First-principles data

crystal; case; functional; remark; σ[ε_vert(-1→0) − E_VBM] over sites [eV]
melt-quenched amorphous Hf33.33O66.67 (at.%); Co substituting for Hf (Co_Hf); HSE; "this method missed its lab check; a learned potential made the glass; only 2 of 6 sites gave a value"; 0.00